Calculations on the reaction HfI4 → HfI3* + I* at a full inhibitor layer of bis(dimethylamino)dimethylsilane (bound by SiMe2(NMe2)2 → SiC4H12N* + C2H6N*; 1.3 per nm²) on bare W(110) (1.48 nm² cell, gas at 10 Pa) with transition-state theory on r²SCAN+rVV10 (remark: not checked against measurements; from a constrained structure, not a true saddle; the inhibitors move aside, over an unknown barrier; the rate leaves out the wait in a deeper state, so may be far too fast; the top may be a constrained point on the way into the layer; with estimated vibrations) yield a log10 of net reaction events per site per second at 250 °C, disregarding competing reactions of -6.2 and a log10 of net reaction events per site per second at 350 °C, disregarding competing reactions of -5.5.

With transition-state theory on rev-vdW-DF2//r²SCAN+rVV10, we obtain for the reaction Al(iBu)3 → Al(iBu)2* + iBu* (Al(iBu)3 = triisobutylaluminium) at a full inhibitor layer of aniline (bound by aniline → C6H6N* + ½ H2; 1.9 per nm²), less one molecule per cell, on bare Ru(0001) (1.57 nm² cell, gas at 10 Pa) (remark: not checked against measurements; from a constrained structure, not a true saddle; the product can fall back, so it assumes a further step that takes 1 s; with estimated vibrations) a log10 of net reaction events per site per second at 150 °C, disregarding competing reactions of 4.3, a log10 of net reaction events per site per second at 250 °C, disregarding competing reactions of 4.1 and a log10 of net reaction events per site per second at 350 °C, disregarding competing reactions of 3.8.

Calculations on Mo(CO)6 adsorbed on a full inhibitor layer of butylamine (bound by BuNH2 → C4H10N* + ½ H2; 5.6 per nm²) on bare TiN(100) (1.78 nm² cell) with r²SCAN+rVV10 (remark: its electronic state is in doubt) yield a closest approach of the molecule's O to any inhibitor H atom of 2.55 Å, a vertical distance of the precursor's Mo above the undisturbed layer's highest heavy atom of 4.1 Å and a q_Bader of the adsorbed molecule of -0.05 e.

With transition-state theory on rev-vdW-DF2//r²SCAN+rVV10, we obtain for the reaction HfCp2Me2 → HfC11H13* + CH3* (HfCp2Me2 = bis(cyclopentadienyl)dimethylhafnium) at a full inhibitor layer of pyridine (bound by pyridine → C5H4N* + ½ H2; 4.7 per nm²), less one molecule per cell, on clean copper (111) surface (surface cell area 1.48 nm², p = 10 Pa) (remark: not checked against measurements; a surface atom is drawn up, over an unknown barrier; from a constrained structure, not a true saddle; the final products' energy is unknown; with estimated vibrations) a log10 of net reaction events per site per second at 150 °C, disregarding competing reactions of -41.1, a log10 of net reaction events per site per second at 250 °C, disregarding competing reactions of -33.6 and a log10 of net reaction events per site per second at 350 °C, disregarding competing reactions of -28.5.

With ωB97M-V//r²SCAN+rVV10, we obtain for the reaction N-H* + Hf(NEtMe)4 → N-Hf(NEtMe)3* + HNEtMe (Hf(NEtMe)4 = tetrakis(ethylmethylamido)hafnium) on NH₂-terminated α-cristobalite SiO₂(101) (4.9 NH₂/nm²) (in-plane cell area 1.63 nm²) (remark: r2SCAN+rVV10 missed its lab check on barriers; the slab has a lower form; the surface is metastable, as it has a lower form) an energy barrier with respect to the adsorbed state of 0.53 eV and a transition-state energy relative to the separated reactants of -0.50 eV.

Calculations on (cyclopentadienyl)tris(dimethylamido)hafnium adsorbed on a full inhibitor layer of octylphosphonic acid (bound by OctPO3H2 + OH* → PC8H17O3* + H* + H2O; 5.0 per nm²) on a-HfO₂ (6.7 OH/nm²) (surface cell area 1.19 nm², p = 10 Pa) with transition-state theory on HSE06-D3(BJ)//r²SCAN+rVV10 (remark: not checked against measurements; one patch of a glass that a learned potential made; the reference layer relaxed to a lower form; with estimated vibrations) yield a log10 θ_mol,eq (fractional, non-reactive) at 250 °C of -10.2.

Calculations on the reaction Ru(acac)(CO)2* + H2 → RuH(CO)2* + Hacac on amorphous Al2O3 with 7.2 OH per nm², carrying the product of O-H* + Ru(acac)2(CO)2 → O-Ru(acac)(CO)2* + Hacac (surface cell area 2.22 nm², p = 10 Pa) with transition-state theory on HSE06-D3(BJ)//r²SCAN+rVV10 (remark: not checked against measurements; one patch of a glass that a learned potential made; the slab has a lower form) yield a log10 of net reaction events per site per second at 150 °C, disregarding competing reactions of -1.1, a log10 of net reaction events per site per second at 250 °C, disregarding competing reactions of -0.4, a log10 of net reaction events per site per second at 350 °C, disregarding competing reactions of 0.0 and a log10 of net reaction events per site per second at 450 °C, disregarding competing reactions of 0.4.

Calculations on an inhibitor layer of iodoethane (bound by EtI → C2H5* + I*) on clean molybdenum (110) surface (in-plane cell area 1.54 nm²) with RPBE//r²SCAN+rVV10 (remark: r2SCAN+rVV10 missed its lab check on layers' densities and losses) yield a ΔE_rxn per added molecule, 0 → 0.7 nm⁻² of -2.30 eV.